Simulation summary

0.5 ML O(3-fold hollow)/Mo(110)-(2×1), O atom (bonded to H and C; donating an H bond to O) of intact adsorbed HCOOH, adsorbate coverage of 0.89 per nm²; r2SCAN+rVV10 (remark: at best metastable, as a reacted form is lower); O-H bond distance: 1.06 Å; O-C bond distance: 1.27 Å; length of the hydrogen bond donated to oxygen, measured between H and the acceptor: 1.44 Å; vertical distance above the highest heavy atom of the adsorbate-free surface: 2.3 Å
gas-phase dissociative electron attachment e⁻ + SH(NEtMe) → SH⁻ + NEtMe; B2GP-PLYP-D3(BJ)//ωB97X-D3(BJ) (remark: not checked against measurements); thermochemical threshold E_th(0 K): 0.25 eV
gaseous Si(NH2)2(NMe2)2; PBE0-D3(BJ); Si-L bond length (L bound through N): 1.721 Å; IAO atomic charge at the Si center: 1.51 e; Bader charge of the central Si atom: 3.15 e
Zn at the coincidence interface of Rh(111) with β-Si3N4(0001), one solute atom per 1.56 nm², matched at 25:3 surface cells, rotated by 30°, Si3N4 strained by 2% and 2%; GGA-PBEsol (remark: the same calculation in r2SCAN missed its lab check; an idealized interface, with no sites tried inside the Si3N4); Rice-Wang strengthening energy per solute atom (positive = strengthening, negative = embrittling), solute remaining on the Rh surface: -0.01 eV
free-standing HfO2 slab (parent phase: monoclinic P21/c, orientation: (-101), cation layers: 8), NH3 adsorbed on both faces, 1 per 35 Å² on each; one-shot HSE06 on r2SCAN+rVV10 orbitals and geometries (remark: not checked against measurements; sensitive to the arrangement of H; the k-mesh can miss a band edge); ionization energy of the surface with the higher vacuum level: 6.06 eV; depth of the valence band maximum below the lower of the two surface vacuum levels: 5.28 eV; electron affinity (E_vac − E_C), higher-E_vac face: 1.79 eV; E_EA on the low-vacuum-level side of the slab: 1.00 eV; calculated energy gap (counting any surface states): 4.3 eV
Mn at the Cu/TaN coincidence phase boundary, (111) plane of Cu against the N-terminated (0001) plane of WC-type TaN, interfacial solute density of one atom per 0.66 nm², 4:3 surface cells in coincidence at 30°, TaN side strained by -0.6% and -0.6%; GGA-PBEsol (remark: the same calculation in r2SCAN missed its lab check; an idealized interface, with no sites tried inside the TaN; the fracture surfaces are metastable); solute-induced change in the work of separation per solute atom in the Rice-Wang model, solute on the TaN side after fracture (negative = embrittling): -0.60 eV
N_O in amorphous In-Ga-Zn-O (In:Ga:Zn = 1:3:2), site mean, E_F set to the CBM, μ values = ½E(N2) and ½E(O2); DD-PBE0 (remark: a learned potential made the glass; not checked against measurements, and a related check on crystals missed; a single hole may be bound too weakly); formation energy in charge state 0: 4.75 eV
bare (110)-oriented tungsten surface, surface W atom (bonded to 10 W, and to C of the adsorbate; level with the adsorbate-free surface's top heavy atom) beside intact adsorbed imidazole, adsorbate coverage of 0.88 per nm²; r2SCAN+rVV10; shortest W–W bond length: 2.69 Å; longest W-W bond distance: 3.37 Å; distance from surface W to the bonded C atom of the adsorbate: 2.21 Å
gas-phase dissociation SbCl2(OEt) → SbCl(OEt) + Cl; B2GP-PLYP-D3(BJ)//ωB97X-D3(BJ) (remark: not checked against measurements); bond strength (BDE, 0 K): 3.53 eV
wurtzite-type GaN with yttrium substituted on 8.33% of the cation sites, zero pressure, one Ga44Y4N48 SQS; r2SCAN+rVV10; Ga effective coordination number: 4.0; average bond length l_av of Ga: 1.952 Å; Y effective coordination number: 4.0; average bond length l_av of Y: 2.200 Å; N effective coordination number: 3.9; average bond length l_av of N: 1.961 Å
Cu (space group Fm-3m), under uniaxial strain perpendicular to (110), in-plane lattice parameters fixed; r²SCAN; small-strain longitudinal modulus: 264 GPa
scission by HF(aq) with HCl(aq) of the Si–N bond in the Si(OH)3-NHSiH3 cluster model of SiN_x, 3 additional explicit water molecules, 1 M preassociated etchant, associative pathway; ωB97M-V/C-PCM//B3LYP-D4 (remark: this method missed its lab check; ωB97M-V's Si-N barriers are far below those from measured etch rates); ΔG‡ at 25 °C (maximum rise in G from the reactants or any prior minimum): 20.2 kJ/mol; log10 of the Eyring rate constant per bond (s⁻¹) at 25 °C and 1 M preassociated etchant: 9.2
gaseous Mo(OH)3, name: trihydroxomolybdenum; B2GP-PLYP-D3(BJ)//ωB97X-D3(BJ) (remark: not checked against measurements); vertical ionization energy: 8.31 eV
NH3-facilitated water attack on cluster-modeled GeO2 (Ge(OH)3-OGe(OH)3) with Ge-O bond rupture in an aqueous medium, extra explicit waters: 3, etchant: 1 M, mechanism: associative; r2SCAN-D4/SMD//B3LYP-D4 (remark: this method missed its lab check); G_rel of the reactant complex (RC) at 25 °C, with the infinitely separated reactants set to zero: -9.2 kJ/mol; Gibbs energy of activation for TS1 measured from the separated reactants (Ge-O formation and H transfer, 25 °C): 0.9 kJ/mol; free energy of the adduct intermediate relative to the isolated reactants at 25 °C: -9.9 kJ/mol; ΔG_TS2 relative to the free reactants (Ge-O breaking, T = 25 °C): 18.2 kJ/mol; product-complex free energy at 25 °C, referenced to the free reactants: 0.8 kJ/mol
C dangling bond (three Si back bonds) near the interface of SiO2 with the polar faces of 4H-SiC, 0.8 Å into the 4H-SiC from interface 2, the C face, (000-1), of 4H-SiC against SiO2, total charge 0, reaction: C-H → bare C + H on a nearby anion; r2SCAN + harmonic transition-state theory (remark: one path at one site in one model; only H's modes are counted; no tunnelling; the same calculation in HSE06 missed its lab check); k_f,H/k_f,D at 125 °C: 3.2; k_f,H/k_f,D at 400 °C: 2.1
reactant-complex minimum on the gas-phase potential energy surface for the silylation AlCl3 + SiHCl3 → Al(SiCl3)Cl2 + HCl, multiplicity: singlet; PBE0-D3(BJ)//ωB97X-D3(BJ) (remark: not checked against measurements); relative enthalpy at 298 K (vs. separated reactants): -38.7 kJ/mol
pristine Ru(0001) compared to a-SiO2 with a surface OH density of 4.1 per nm², initial uptake of tricarbonyl(trimethylenemethane)ruthenium after the inhibitor butylamine (100 Pa; a layer with a one-molecule gap in each cell wherever it stays), p_precursor = 10 Pa; transition-state theory on r2SCAN+rVV10 (no better than guessing on published processes) (remark: this method missed its lab check on sticking probabilities; first steps on ideal surfaces, not a film's selectivity; one patch of a glass that a learned potential made; the reference surface relaxed to a lower form; the slab has a lower form; this approach missed its lab check on selectivity; uptake on Ru(0001) may be too high); orders of magnitude by which uptake on Ru(0001) is faster than on SiO2 at 150 °C: 7.6
interstitial H in amorphous In-Sn oxide (In:Sn = 9:1), 153-atom sample no. 5; HISS + transition-state theory with r2SCAN prefactors (remark: a learned potential made the glass; the activation energy is too high, to judge by measurements); lg(D / cm² s⁻¹) at 100 °C for q = +1: -16.0; lg(D / cm² s⁻¹) at 200 °C for q = +1: -13.1; lg(D / cm² s⁻¹) at 300 °C for q = +1: -11.3; lg(D / cm² s⁻¹) at 400 °C for q = +1: -10.1
SiMe3Cl adsorbed on TiN(111), with a full layer of O in the places of the next N, 1.08 intact molecules per nm²; rev-vdW-DF2 (remark: not checked against measurements; an idealized termination); adsorbate binding energy E_b (more negative = stronger binding): -0.35 eV
the second transition state in the aqueous cleavage of the Si-O bond of Si(OSiH3)3-OH (a cluster model of SiO2) by H2O2 (keeping its O-O bond), 3 further explicit waters, etchant at 1 mol/L, associative path; at this point: Si-O breaks; ωB97M-V/SMD//B3LYP-D4; Wiberg bond index (WBI) for the Si-O bond to the departing group: 0.23; central Si atomic charge (IAO): 1.89 e; leaving O atom charge (IAO): -0.74 e
layered hexagonal (held flat) GaN with Gd on 33.3% of the cation sites, stress-free, one quasi-random Ga32Gd16N48 cell; r2SCAN+rVV10 (remark: not checked against measurements); a-axis lattice constant: 3.551 Å; c-axis lattice parameter: 4.903 Å
zinc-blende GaAs (space group F-43m), substitutional boron impurity at the arsenic site, defect charge of 0; r²SCAN; q_Bader(Ga) averaged over 3 atoms 2.1 Å from the defect center: 0.60 e; Bader partial charge q on one gallium atom lying 3.3 Å from the defect center: 0.62 e; q_Bader(As) averaged over 3 atoms 3.6 Å from the defect center: -0.66 e; q_Bader(As) averaged over 6 atoms 4.0 Å from the defect center: -0.67 e; q_Bader(Ga) averaged over 2 atoms 4.3 Å from the defect center: 0.66 e; q_Bader(As) averaged over 3 atoms 4.4 Å from the defect center: -0.66 e
gas-phase dissociative electron attachment e⁻ + AlMe(OH)2 → Al(OH)2 + CH3⁻; B2GP-PLYP-D3(BJ)//ωB97X-D3(BJ) (remark: not checked against measurements); thermochemical threshold E_th(0 K): 3.57 eV
ZnInGaO4 (space group R3m), substitutional bromine impurity at the oxygen site, lattice site of multiplicity 3 and Wyckoff letter a, bonded to 1 Ga and 3 Zn, bond lengths averaging 1.98 Å; HSE06 + a hydrogenic model with r2SCAN's band mass (remark: the host's gap may be too narrow; this method missed its lab check); transition level ε(+/0) measured from the VBM: 3.01 eV; transition level ε(+/0) measured down from the CBM: 0.03 eV
fluorine adatom defect on an unsupported β-phase antimonene monolayer; r2SCAN+rVV10 (remark: not checked against measurements); uncharged-defect formation energy (μ from F2 gas): -2.26 eV
initially bare NiSi(010), in the setting Pnma, whose b is the shortest axis, after adsorbing 10.6 Br per nm², 1.13 nm² cell; r2SCAN+rVV10 (remark: a rebuilt layer, which a real surface needn't reach; from a provisional projection; the starting surface has a lower form); mean ICOHP before surface modification of the Si–Ni and Si–Si backbonds that stay unbroken (surface Si that binds 1 of the added Br atoms): -2.10 eV; average ICOHP per intact back bond to Ni or Si on the modified surface, for surface Si coordinated by 1 added Br: -2.29 eV
gas-phase diatomic InF dissociating to In + F; ωB97M-V//ωB97X-D3(BJ) (remark: not checked against measurements); bond strength (BDE, 0 K): 5.35 eV
HCHO/HfN(100) with mixed Hf/N termination; detailed balance with unit sticking on optB88-vdW//rev-vdW-DF2 (remark: the same calculation in rev-vdW-DF2 missed its lab check on binding energies; the program warned about an electronic state); log10(k_des/s⁻¹) at 200 °C: -9.5; log10(k_des/s⁻¹) at 300 °C: -4.9; log10(k_des/s⁻¹) at 400 °C: -1.7
reaction NbCp(CO)4(g) + Si2H6(g) → NbSi2(s) + 5/3 CH3CCH(g) + 4 CO(g) + 13/6 H2(g); ωB97M-V with measured sublimation enthalpies and rev-vdW-DF2's formation energy of the solid (remark: this method missed its lab check); reaction enthalpy at 298 K: 1.61 eV
zinc-blende SiGe, substitutional rhodium impurity at the silicon site, ordered-alloy cell, N↑ − N↓ equivalent to 0 μB with defect charge +1 and 1 μB with defect charge 0; HSE (remark: the same atoms are lower as another defect); transition level ε(+/0) measured from the VBM: 0.48 eV; transition level ε(+/0) measured down from the CBM: 0.61 eV
an isolated pair of neutral Ga and Re atoms, lowest electronic state found, the interaction energy over the bare nuclei's repulsion; scalar-relativistic r2SCAN (remark: not checked against measurements; lacks spin-orbit coupling, which matters here); V(r)/[Z₁Z₂e²/(4πε₀r)] at a separation of 1 Å: 0.00511; V(r)/[Z₁Z₂e²/(4πε₀r)] at a separation of 1.1 Å: 0.00354; V(r)/[Z₁Z₂e²/(4πε₀r)] at a separation of 1.2 Å: 0.00246; V(r)/[Z₁Z₂e²/(4πε₀r)] at a separation of 1.3 Å: 0.00171; V(r)/[Z₁Z₂e²/(4πε₀r)] at a separation of 1.4 Å: 0.00118; V(r)/[Z₁Z₂e²/(4πε₀r)] at a separation of 1.5 Å: 0.000778
Si-substituted Hf0.5Zr0.5O2 with the tetragonal P42/nmc structure and an Si cation fraction of 12.5%, zero pressure, one Hf14Zr14Si4O64 SQS; r2SCAN+rVV10 (remark: not checked against measurements; the tetragonal cell is distorted, and is tetragonal only on average); minimum pseudocubic lattice parameter: 5.003 Å; length of the middle pseudocubic axis: 5.053 Å; max(a_pc, b_pc, c_pc): 5.228 Å